CaYCuTe3 in P2_1/m by HSE06 with spin–orbit coupling -> intrinsic Seebeck coefficient at 600 K with DOS scattering -344 μV/K, intrinsic Seebeck coefficient at 900 K with DOS scattering -347 μV/K
alpha-iron tetraphosphide by r²SCAN with spin–orbit coupling (remark: The undoped crystal's own electrons and holes change the coefficient by 10 μV/K or more up to 10¹⁸ per cm³ at 900 K, and the second set's often at heavier doping and lower temperature too. Those values hang on the gap, and on giving electrons and holes the same relaxation time. r2SCAN usually makes a gap too narrow) -> intrinsic Seebeck coefficient at 600 K with DOS scattering -492 μV/K, intrinsic Seebeck coefficient at 900 K with DOS scattering -305 μV/K
Cu2HgSnTe2Se2 in C2 by r²SCAN with spin–orbit coupling (remark: The undoped crystal's own electrons and holes change the coefficient by 10 μV/K or more up to 10¹⁹ per cm³ at 300 K, up to 10²⁰ at 600 K and up to 10²⁰ at 900 K, and the second set's often at heavier doping and lower temperature too. Those values, of which some even have their sign reversed, hang on the overlap, and on giving electrons and holes the same relaxation time. r2SCAN can close a real gap. HSE06 gives these bands a gap of 0.27 eV) -> intrinsic Seebeck coefficient at 300 K with DOS scattering -100 μV/K, intrinsic Seebeck coefficient at 600 K with DOS scattering -94 μV/K, intrinsic Seebeck coefficient at 900 K with DOS scattering -86 μV/K
HgZnSeS in R3m by HSE06 with spin–orbit coupling -> intrinsic Seebeck coefficient at 900 K with DOS scattering -650 μV/K